Crystal & System & Functional & Remark & Result \\
\hline
the first transition state in the aqueous cleavage of the Si-Si bond of SiF2-Si on an edge of a ten-atom cage cut from silicon and capped with H, as on a (100) face (a cluster model of silicon) by HF with H3O⁺ & 3 further explicit waters, etchant at 1 mol/L, its parts already together, associative path; at this point: Si-F forms and H transfer & ωB97M-V/SMD//B3LYP-D4 & - & Si-Si Wiberg bond order (bond to the leaving group) 0.93; intrinsic atomic orbital charge on the central Si 1.16 e; intrinsic atomic orbital charge on the leaving Si -0.02 e; Si-F Wiberg bond order (forming bond) 0.18 \\
aqueous SiF3-SiF3 & before any attack on the bond shown by the dash & ωB97M-V/SMD//B3LYP-D4 & - & Si-Si Wiberg bond order (bond to the leaving group) 0.83; intrinsic atomic orbital charge on the central Si 1.69 e; intrinsic atomic orbital charge on the leaving Si 1.69 e; HOMO energy -12.473 eV; LUMO energy (may be a diffuse state) 0.838 eV \\
second transition state in the aqueous oxidation of the Si-Si bond of SiH2(OH)-SiH3 (a cluster model of silicon) by peracetic acid with HF & 3 further explicit waters, etchant at 1 mol/L, its parts already together, multistep oxidation; at this point: Si-O forms, Si-Si breaks, O-O breaks and 3 H transfers & ωB97M-V/SMD//B3LYP-D4 & - & Si-Si Wiberg bond order (bond to the leaving group) 0.79; intrinsic atomic orbital charge on the central Si 0.99 e; intrinsic atomic orbital charge on the leaving Si 0.31 e \\
first transition state in the aqueous oxidation of the Si-Si bond of SiF2-Si on an edge of a ten-atom cage cut from silicon and capped with H, as on a (100) face (a cluster model of silicon) by H2O2 with HCl & 3 further explicit waters, etchant at 1 mol/L, its parts already together, multistep oxidation; at this point: Si-O forms and H transfer & ωB97M-V/SMD//B3LYP-D4 & - & Si-Si Wiberg bond order (bond to the leaving group) 0.90; intrinsic atomic orbital charge on the central Si 1.19 e; intrinsic atomic orbital charge on the leaving Si -0.03 e; Si-O Wiberg bond order (forming bond) 0.36 \\
transition state in the aqueous oxidation of the Si-Si bond of SiH(SiH3)2-SiH3 (a cluster model of silicon) by H2O2 with H3O⁺ & 3 further explicit waters, etchant at 1 mol/L, its parts already together, one-step oxidation; at this point: 2 Si-O bonds form, Si-Si breaks, O-O breaks and 3 H transfers & ωB97M-V/SMD//B3LYP-D4 & - & Si-Si Wiberg bond order (bond to the leaving group) 0.83; intrinsic atomic orbital charge on the central Si -0.01 e; intrinsic atomic orbital charge on the leaving Si 0.57 e; Si-O Wiberg bond order (forming bond) 0.11 \\
first intermediate (INT1) of the F⁻-induced Si-Si bond cleavage in SiH(SiH3)2-SiH3 (silicon cluster model) in water & 4 further explicit waters, etchant at 1 mol/L, associative path; at this point: adduct & ωB97M-V/SMD//B3LYP-D4 & - & Si-Si Wiberg bond order (bond to the leaving group) 0.83; intrinsic atomic orbital charge on the central Si 0.29 e; intrinsic atomic orbital charge on the leaving Si 0.21 e; Si-F Wiberg bond order (new bond) 0.22 \\
intermediate of Si-Si bond oxidation by H2O2 in SiH2(SiH3)-SiH3 (Si cluster model) in aqueous solution & 2 further explicit waters, etchant at 1 mol/L, multistep oxidation; at this point: with the bond whole & ωB97M-V/SMD//B3LYP-D4 & - & Si-Si Wiberg bond order (bond to the leaving group) 0.96; intrinsic atomic orbital charge on the central Si 0.16 e; intrinsic atomic orbital charge on the leaving Si 0.52 e \\
intermediate in the aqueous cleavage of the Si-Si bond of SiH(SiH3)2-SiH3 (a cluster model of silicon) by HF2⁻ & no further explicit waters, etchant at 1 mol/L, direct path with no adduct; at this point: with the bond broken and a new group on the center & ωB97M-V/SMD//B3LYP-D4 & - & Si-Si Wiberg bond order (bond to the leaving group) 0.05; intrinsic atomic orbital charge on the central Si 0.70 e; intrinsic atomic orbital charge on the leaving Si 0.00 e; Si-F Wiberg bond order (new bond) 0.56 \\
the second intermediate in the aqueous oxidation of the Si-Si bond of Si(OH)3-SiH(SiH3)2 (a cluster model of silicon) by peracetic acid & 3 further explicit waters, etchant at 1 mol/L, multistep oxidation; at this point: adduct & ωB97M-V/SMD//B3LYP-D4 & - & Si-Si Wiberg bond order (bond to the leaving group) 0.83; intrinsic atomic orbital charge on the central Si 1.53 e; intrinsic atomic orbital charge on the leaving Si -0.09 e \\
first intermediate in the aqueous cleavage of the Si-Si bond of SiHF2-SiH3 (a cluster model of silicon) by F⁻ with NH4⁺ & 3 further explicit waters, etchant at 1 mol/L, its parts already together, associative path; at this point: adduct & ωB97M-V/SMD//B3LYP-D4 & - & Si-Si Wiberg bond order (bond to the leaving group) 0.85; intrinsic atomic orbital charge on the central Si 1.36 e; intrinsic atomic orbital charge on the leaving Si 0.24 e; Si-O Wiberg bond order (new bond) 0.29 \\
second transition state in the aqueous cleavage of the Si-Si bond of Si(NH2)3-SiH3 (a cluster model of silicon-rich nitride) by F⁻ & 3 further explicit waters, etchant at 1 mol/L, associative path; at this point: Si-Si breaks & ωB97M-V/SMD//B3LYP-D4 & - & Si-Si Wiberg bond order (bond to the leaving group) 0.17; intrinsic atomic orbital charge on the central Si 1.81 e; intrinsic atomic orbital charge on the leaving Si -0.31 e \\
the first transition state in the aqueous oxidation of the Si-Si bond of SiH3-SiH3 (a cluster model of silicon) by H2O2 with HCl & 3 further explicit waters, etchant at 1 mol/L, its parts already together, multistep oxidation; at this point: Si-O forms & ωB97M-V/SMD//B3LYP-D4 & the vibrations don't confirm a saddle & Si-Si Wiberg bond order (bond to the leaving group) 0.99; intrinsic atomic orbital charge on the central Si 0.47 e; intrinsic atomic orbital charge on the leaving Si 0.36 e; Si-O Wiberg bond order (forming bond) 0.18 \\
second transition state in the aqueous oxidation of the Si-Si bond of SiH3-SiH3 (a cluster model of silicon) by H2O2 with HCl & 3 further explicit waters, etchant at 1 mol/L, its parts already together, multistep oxidation; at this point: Si-O forms, Si-Si breaks and O-O breaks & ωB97M-V/SMD//B3LYP-D4 & - & Si-Si Wiberg bond order (bond to the leaving group) 0.86; intrinsic atomic orbital charge on the central Si 0.58 e; intrinsic atomic orbital charge on the leaving Si 0.33 e \\
TS-2 of aqueous HF attack cleaving the Si–Si bond in SiF3-SiH(SiH3)2, a silicon cluster model & 3 further explicit waters, etchant at 1 mol/L, associative path; at this point: Si-Si breaks & ωB97M-V/SMD//B3LYP-D4 & - & Si-Si Wiberg bond order (bond to the leaving group) 0.15; intrinsic atomic orbital charge on the central Si 2.14 e; intrinsic atomic orbital charge on the leaving Si -0.41 e \\
third transition state in the aqueous cleavage of the Si-Si bond of SiF3-Si(GeH3)3 (a cluster model of SiGe) by OH⁻ & 3 further explicit waters, etchant at 1 mol/L, associative path; at this point: Si-Si breaks & ωB97M-V/SMD//B3LYP-D4 & - & Si-Si Wiberg bond order (bond to the leaving group) 0.14; intrinsic atomic orbital charge on the central Si 1.97 e; intrinsic atomic orbital charge on the leaving Si -0.33 e \\
first intermediate in the aqueous cleavage of the Si-Si bond of SiH3-SiH3 (a cluster model of silicon) by HF2⁻ & 2 further explicit waters, etchant at 1 mol/L, associative path; at this point: adduct & ωB97M-V/SMD//B3LYP-D4 & - & Si-Si Wiberg bond order (bond to the leaving group) 0.98; intrinsic atomic orbital charge on the central Si 0.53 e; intrinsic atomic orbital charge on the leaving Si 0.34 e; Si-F Wiberg bond order (new bond) 0.24 \\
second transition state in the aqueous oxidation of the Si-Si bond of SiF-Si at a corner of a ten-atom cage cut from silicon and capped with H, as on a (111) face (a cluster model of silicon) by ClO⁻ & 3 further explicit waters, etchant at 1 mol/L, multistep oxidation; at this point: Si-O forms, Si-Si breaks and O-Cl breaks & ωB97M-V/SMD//B3LYP-D4 & - & Si-Si Wiberg bond order (bond to the leaving group) 0.81; intrinsic atomic orbital charge on the central Si 0.82 e; intrinsic atomic orbital charge on the leaving Si 0.16 e \\
the transition state in the aqueous cleavage of the Si-Si bond of Si(SiH3)3-SiH3 (a cluster model of silicon) by HF with H3O⁺ & 3 further explicit waters, etchant at 1 mol/L, its parts already together, direct path with no adduct; at this point: Si-F forms, Si-Si breaks and 3 H transfers & ωB97M-V/SMD//B3LYP-D4 & - & Si-Si Wiberg bond order (bond to the leaving group) 0.15; intrinsic atomic orbital charge on the central Si 0.44 e; intrinsic atomic orbital charge on the leaving Si -0.13 e; Si-F Wiberg bond order (forming bond) 0.50 \\